{"formula": "acetone adsorbed on bare Ru(0001)", "case": "coverage 0.99 per nm², intact", "xc": "vdW-DF2", "shortest bond length between an C atom of the adsorbate and an Ru atom of the surface [Å]": 2.23}